[r2SCAN] tetragonal ScPt₅Al₂ (I4/mmm): electronic density of states near the Fermi level (within about 0.2 eV) = 0.190 states/eV per atom, VRH shear modulus G = 90.21 GPa, Young's modulus (Voigt–Reuss–Hill average) = 236.7 GPa, C11 = 305.3 GPa, C12 = 164.9 GPa, C13 = 165.0 GPa
[r2SCAN] D019 WCo3 (P63/mmc), -2% biaxial strain in the (0001) plane: electronic density of states near the Fermi level (within about 0.2 eV) = 0.570 states/eV per atom, spin polarization P close to the Fermi level = 13.32 %, largest single-site spin moment (m_max) = 0.742 μB, strain energy Es = 19.27 meV atom⁻¹, mean in-plane stress σ∥ (positive = tensile) = -14.27 GPa
[vdW-DF-cx] orthorhombic Ta₃Nb₅Au₂ (Amm2), at 4 GPa: electronic density of states near the Fermi level (within about 0.2 eV) = 0.904 states/eV per atom
[MS2] tetragonal SrCo₂Ga₂ (I4/mmm): electronic density of states near the Fermi level (within about 0.2 eV) = 0.412 states/eV per atom
[vdW-DF-cx] tetragonal SrPtGe₃ (I4mm), at 5 GPa: electronic density of states near the Fermi level (within about 0.2 eV) = 0.314 states/eV per atom
[HISS+SOC] tetragonal Ru₂AgCu₅ (P4/mmm): electronic density of states near the Fermi level (within about 0.2 eV) = 0.268 states/eV per atom
[LDA] Ni3In (P63/mmc), -2.4% uniaxial strain along [1-100]: electronic density of states near the Fermi level (within about 0.2 eV) = 1.153 states/eV per atom, spin polarization P close to the Fermi level = -38.44 %, largest single-site spin moment (m_max) = 0.175 μB
[SCAN] SrZnPt2Sn (I-4m2): electronic density of states near the Fermi level (within about 0.2 eV) = 0.433 states/eV per atom
[PBEsol+SOC] FeCuN (P4/nmm): electronic density of states near the Fermi level (within about 0.2 eV) = 0.801 states/eV per atom, largest single-site spin moment (m_max) = 1.802 μB, highest atom-resolved orbital moment mL in absolute value = 0.002 μB
[PBEsol] tetragonal AgCu (P4/nmm), on the lattice of RhCu: electronic density of states near the Fermi level (within about 0.2 eV) = 0.255 states/eV per atom
[LDA] rhombohedral NaZr₂AsTe₂ (R-3m): electronic density of states near the Fermi level (within about 0.2 eV) = 0.305 states/eV per atom
[optB88-vdW] Ti2HfN3 (Immm): electronic density of states near the Fermi level (within about 0.2 eV) = 0.423 states/eV per atom
[PBEsol+D3(BJ)] orthorhombic In₄NAs₃ (Amm2): electronic density of states near the Fermi level (within about 0.2 eV) = 0.168 states/eV per atom
[LDA] rhombohedral Ge₃Pb₃C₂ (R3m): electronic density of states near the Fermi level (within about 0.2 eV) = 0.219 states/eV per atom
[revTPSS] Nb2MoPd (P4/mmm): electronic density of states near the Fermi level (within about 0.2 eV) = 0.928 states/eV per atom, average band velocity magnitude at EF = 3.858 10⁵ m/s
[optB88-vdW] B20 PtAl (P213), +0.75% shear strain between [110] and [001]: electronic density of states near the Fermi level (within about 0.2 eV) = 0.221 states/eV per atom, strain energy Es = 0.185 meV atom⁻¹, shearing stress (τ) = 0.527 GPa